First-principles data

DFT (PBEsol) predicts that a neutral O vacancy (4-fold site) in CaFeO3 in Pnma (40-atom cell) has a density of states within about 0.4 eV of the Fermi energy of 0.380 states/eV per atom, a spin polarisation in the vicinity of the Fermi level of -38.73 %, a total spin magnetic moment of the cell of 25.3 μ_B and a largest local spin magnetic moment μ$_{spin}$ of 2.751 μ_B. DFT-LDA predicts that a Ga dopant on a Cd site in Ag$_2$CdGeS$_4$ in Pna2$_1$ (1 in every 4 substituted) (remark: doubtful: it includes the strain energy of another functional's geometry) has a substitution energy of 0.58 eV. r²SCAN+SOC predicts that a Pb dopant on a Ga site in Ti$_4$Ru$_5$Ga in P4/mmm (1 in every 4 substituted) (remark: doubtful: it includes the strain energy of another functional's geometry) has a substitution energy of 2.26 eV. DFT (PBEsol) predicts that RuO$_2$(100) surface in P4$_2$/mnm (slab thickness = 11.2 Å) has a vacuum work function of 5.67 eV. When RuO2 (P42/mnm) is measured, the work function is 4.9 eV. DFT-LDA predicts that Hf$_2$AsP(10-10) surface in R-3m (slab thickness = 6.4 Å) has a density of states within about 0.2 eV of the Fermi energy of 0.530 states/eV per atom. r²SCAN+rVV10 gives an As dopant on a S site in Pt$_4$SSe$_6$Te in P1 (1 in every 4 substituted) a density of states within about 0.4 eV of the Fermi energy of 0.208 states/eV per atom. DFT-LDA predicts that ScIrCoGa(110) surface in F-43m (slab thickness = 12.9 Å) has a density of states within about 0.2 eV of the Fermi energy of 0.582 states/eV per atom. hybrid DFT (HSE06) predicts that a Na dopant on a Zn site in B1 ZnO (1 in every 27 substituted) (remark: doubtful) has a total spin magnetic moment of the cell of 1 μ_B. DFT (PBEsol) predicts that GeSiC in Cm has a density of states within about 0.2 eV of the Fermi energy of 0.172 states/eV per atom. DFT (PBEsol) gives a Pb dopant on a Sb site in a sheet of Sb$_2$Te$_3$ (25% Pb doping) a vacuum work function of 5.07 eV. HISS gives the neutral Pd vacancy in a sheet of PdSeO$_3$ (40 atoms/cell) (remark: doubtful: a hybrid seldom loses a moment, so this one has probably kept a false state from its start) a calculated largest eigenvalue gap in the neighborhood of the Fermi level of 2.114 eV, a total spin magnetic moment of the cell of 0.000 μ_B and a largest local spin magnetic moment μ$_{spin}$ of 0.502 μ_B. rev-vdW-DF2 predicts that a freestanding sheet of Re$_2$S$_3$Se in P-1 (number of layers: 1) has an average distance from each atom to its closest neighbor of 2.390 Å, a geometric thickness (center to center of the outermost atoms) of 3.546 Å, a cell length a of 6.444 Å and a lattice parameter b of 6.586 Å.